Simulation summary

r2SCAN run on Ba3O9Pt2 (space group R-3c) (remark: may be too low, without LO-TO splitting) finished: ω_max = 671 cm-1